Within optB86b-vdW, Fe3Co4Mn3 in P3m1 (on the lattice of Fe3Co4Pd3) is found to have a DOS near EF (about ±0.2 eV) of 1.507 states/eV per atom, a spin polarisation of the electronic states near the Fermi level of -51.03 % and a highest spin magnetic moment among all atomic sites of 3.120 μB.

Ti4CoCu3 in Pmm2, No. 25 was studied in DFT (PBEsol), where its E_form equals -0.2 eV/atom.

Within DFT (PBEsol), Cs2AgBiBr6 in Fm-3m, No. 225 (+2.4% biaxial strain in the (001) plane) is found to have a mass per unit volume of 4.885 g/cm3, a ⟨dNN⟩ of 3.021 Å, a shortest Ag–neighbor distance in the first coordination shell of 2.667 Å, a largest Ag–ligand distance in the first coordination shell of 2.859 Å and a lattice strain Δd/d0 of the (001) planes of -1.648 %.

Sc4CuSeS2 in P2/m, No. 10 was studied in MACE-MPA-0 (machine-learned potential), where its compression modulus equals 87 GPa.

C4H4TlI3N2 in P-1, No. 2 (at 4 GPa) was studied in HSE06+D3(BJ), where its computed Eg^dir equals 2.340 eV.

Within DFT (PBEsol), CaCr2O5 in P2_1/m, No. 11 (on the lattice of SrCr2O5) is found to have a total magnetic moment per atom of 0.0 μ_B/atom.

WNi7 in P-6m2, No. 187 was studied in DFT (r2SCAN), where its DOS near EF (about ±0.2 eV) equals 0.911 states/eV per atom.

Ta3Mn2Ag in P4/mmm, No. 123 was studied in DFT (r2SCAN), where its compression modulus equals 204 GPa.

Within HSE06+D3(BJ), C26H12F6P2S4 in P-1, No. 2 (remark: doubtful: it includes the strain energy of another functional's geometry) is found to have an E_form of -0.2 eV/atom.

Within DFT (PBEsol), Sc3IrRhPb in I4/mmm is found to have an E_form of -0.8 eV/atom.

Within DFT (PBEsol), Nb8Al in I4/mmm, No. 139 is found to have a DOS near EF (about ±0.2 eV) of 1.016 states/eV per atom, a G_Hill of 33.30 GPa, a Young's modulus E in the Hill approximation of 93.95 GPa, an elastic stiffness constant C11 of 210.0 GPa, an elastic stiffness constant C12 of 175.9 GPa and an elastic stiffness constant C13 of 141.1 GPa.

Cs2CrF4 in I4/mmm, No. 139 was studied in hybrid DFT (HSE06) (remark: not the ground state), where its volume equals 20 Å³/atom.

Li2Ga3AlIn2 in Immm was studied in DFT (r2SCAN), where its E_form equals -0.1 eV/atom.

Within r2SCAN+rVV10, Ni2RuAl4 in R3m, No. 160 (remark: doubtful: the average over energy may be far from the value at the Fermi level itself, and can even change the other way) is found to have a DOS near EF (about ±0.2 eV) of 0.645 states/eV per atom.

Within DFT (r2SCAN), NaLiGaSbS4 in P2/m, No. 10 is found to have a CBM effective mass of 0.46 m0.

Within HISS, HfV4Mo in Cmmm, No. 65 is found to have a computed E_gap of 0.0 eV.